Computed values

Calculations on Cs3AsS4 in No. 217 with AM05 yield a volume of 38.2 A^3/atom.